Computed values

Q: What does rMS-RPBEl give for monoclinic ordered Ta1.5Nb1.5S4 (space group #6) (remark: doubtful: it includes the strain energy of another functional's geometry)?
A: The Nb3S4–Ta3S4 mixing energy (P63/m endmembers as reference) is -4.672 meV per atom.